Formula & System & Theory & Remark & Result \\
\hline
the reaction BF* + H* → HF* + B* on W(110) & - & harmonic transition-state theory on optB88-vdW//rev-vdW-DF2 & the same calculation in rev-vdW-DF2 missed its lab check on barriers; only an estimate, as no saddle converged & log10 of the forward rate constant in s⁻¹ (200 °C, per site at unit coverages) -13.5; log10 of the forward rate constant in s⁻¹ (300 °C, per site at unit coverages) -8.7; log10 of the forward rate constant in s⁻¹ (400 °C, per site at unit coverages) -5.3; log10 of the backward rate constant in s⁻¹ (300 °C, per site at unit coverages) 8.8 \\
NH2/NH-terminated amorphous Si3N4 (4.3 NH2/nm², 4.3 NH/nm²) & reaction N-H* + MoO2(acac)2 → N-MoO2(acac)* + Hacac (MoO2(acac)2 = bis(acetylacetonato)dioxomolybdenum) at a full inhibitor layer of acetylacetone (enol) (bound by Hacac + NH2* → C5H7O2* + NH3; 3.4 per nm²), 1.16 nm² supercell, gas pressure 10 Pa & transition-state theory on HSE06-D3(BJ)//r²SCAN+rVV10 & not checked against measurements; crowded by its periodic images; from a constrained structure, not a true saddle; its edge-sharing tetrahedra may be unusually reactive; one patch of a glass that a learned potential made; the final products' energy is unknown; the slab has a lower form; with estimated vibrations & log10 of the net rate per site in s⁻¹, ignoring competing reactions (150 °C) -49.1; log10 of the net rate per site in s⁻¹, ignoring competing reactions (250 °C) -40.3; log10 of the net rate per site in s⁻¹, ignoring competing reactions (350 °C) -34.3 \\